Computed values

1. C26H10N4Se4 in P-1: rVV10 formation enthalpy 0.15 eV/atom
2. Pb2SeBr2 in R-3m, No. 166, -3.6% uniaxial strain along [1-100]: HSE computed VBM–CBM gap 2.02 eV
3. FeRhMnHf in F-43m, No. 216: r²SCAN magnetic moment 1.31 μ_B/atom
4. Pt3YB2 in P6/mmm, No. 191: DFT-LDA formation enthalpy -0.60 eV/atom
5. Y6Te2S in C2/m, No. 12: PET-MAD-S 1.6 (machine-learned potential) (remark: doubtful: the cell's symmetry or starting geometry may have kept it from a lower structure) cell volume per atom 30.6 Å³ per atom
6. Pb2BaP2O8 in R3m, No. 160: LAK directionally averaged hole effective mass (harmonic mean) 2.405 m0
7. TiHfO4 in P-4m2, No. 115, on the lattice of HfSnO4: PBE0 computed VBM–CBM gap 4.42 eV; vs measured: TiHfO4 (orthorhombic, Pbcn): optical gap 3.42 eV (film, annealed, indirect allowed transition, XPS Hf:Ti 0.38:0.62, optical absorption)
8. C4Cl3CoO4Ge in R3, No. 146, at 2 GPa: HSE06+D3(BJ) computed VBM–CBM gap 4.60 eV
9. In8Co in P-62m, No. 189, -0.75% biaxial strain in the (0001) plane: GGA-PBEsol cell volume per atom 22.7 Å³ per atom
10. VCu3 in Fm-3m: HSE cell volume per atom 12.1 Å³ per atom
11. Sn2Pb2SeS3 in Cmmm, No. 65: HSE computed VBM–CBM gap 0.00 eV
12. KAsHf2O6 in Amm2, No. 38, at 9 GPa: GLLB-SC computed minimum direct band gap 6.370 eV